[DFT (PBE)] BiSbSeTe2, silicon replacing antimony in a sheet, 1/4 substitution (remark: doubtful: the moment doesn't fit the electron count, so bands are partly filled on this k-mesh): cell spin magnetic moment = 0.778 μB, largest atomic spin magnetic moment = 0.113 μB
[DFT (PBEsol)] zinc-blende AlAs [F-43m, No. 216], tellurium replacing arsenic, 1/16 substitution (remark: doubtful): cell spin magnetic moment = 0.180 μB, largest atomic spin magnetic moment = 0.002 μB
[PBEsol+D3(BJ)] Ge2SiN4 [P21/m], C substituting for N (site 3 of 4), 1 in 16: cell spin magnetic moment = 1 μB, largest atomic spin magnetic moment = 0.713 μB
[revPBE+D3(BJ)] Sn3SiO8 [Cmmm], neutral Sn vacancy (site 2 of 2), 24-atom cell: cell spin magnetic moment = 3.999 μB, largest atomic spin magnetic moment = 0.475 μB